Calculated properties

## Ti₂FeIrSb₂ (R3m, no. 160), iridium-193 Mössbauer spectra
DFT-r2SCAN results
ΔE$_{Q}$(Ir): -0.34 mm/s
electric field gradient V$_{zz}$ at Ir: -2.19 ×10²¹ V/m²
electric field gradient asymmetry η at the iridium nucleus: 0.00

## monoclinic Au$_{2}$RbTl$_{2}$ (C2/m), 197Au Mössbauer spectroscopy
DFT-r2SCAN results
ΔE$_{Q}$(Au): 2.25 mm/s
electric field gradient V$_{zz}$ at Au: 21.1 ×10²¹ V/m²
electric field gradient asymmetry η at the gold nucleus: 0.19